First-principles data

ordered In<sub>0.5</sub>Ga<sub>1.5</sub>O<sub>3</sub> in R3, +3% (0001) biaxial strain, out-of-plane dimension fixed
functional: LDA
mean nearest-neighbour (NN) spacing: 1.981 Å
d<sub>min</sub>(In–first shell): 2.118 Å
d<sub>max</sub> from In to its first coordination shell: 2.277 Å

MoHf<sub>2</sub>S<sub>3</sub>Te<sub>3</sub> in Cm
functional: LDA
D(E) averaged from about 0.2 eV below to about 0.2 eV above E<sub>F</sub>: 0.590 states/eV per atom

Ge-I, external pressure of 1.5 GPa
functional: LDA
a: 5.581 Å
mass per unit volume: 5.549 g/cc
mean nearest-neighbour (NN) spacing: 2.417 Å
⟨d⟩ from the Ge site to its 4 NNs: 2.417 Å
experiment: Ge (Fd-3m) at ambient pressure: a = 5.65 Å (experimental reference value); Ge (cubic, Fd-3m) at ambient pressure: density 5.323 g/cm³ (298 K)

pyrochlore Ti<sub>2</sub>La<sub>2</sub>O<sub>7</sub>, uniaxial strain ∥ [110]: -3%
functional: PET-OMAD-S (machine-learned potential)
strain energy E<sub>s</sub>: 7.105 meV/atom
uniaxial tensile stress (negative in compression): -5.937 GPa

AlGa<sub>2</sub>N<sub>3</sub> in P3m1, P3m1 chemical order, 33% hetero-pairs
functional: PET-OMat-S (machine-learned potential)
energy per atom referenced to the P3m1-ordered phase with 17% unlike pairs: 0.643 meV/atom

HfSnO4 in R-3m
functional: PBEsol
ΔH<sub>f</sub>: -2.51 eV per atom

B2NP in R3m
functional: PBE
elastic stiffness constant C<sub>13</sub>: 71.32 GPa
elastic stiffness constant C<sub>33</sub>: 599.8 GPa
elastic stiffness constant C<sub>44</sub>: 180.1 GPa

GaScYN<sub>3</sub> in Imm2
functional: PBEsol
volume per atom: 11.8 A^3/atom